Calculated properties

Q: What does DFT-PBEsol give for the point defect S_Se in hexagonal Ag5Se (P-62m) (on 1 of 6 sublattice sites)?
A: The density of states within about 0.4 eV of the Fermi level is 0.197 states/eV per atom.